DFT (r2SCAN) gives a (103) slab of HfGe2N4 in P4_122 (remark: may be polar) an E_surf of 1.58 J m-2.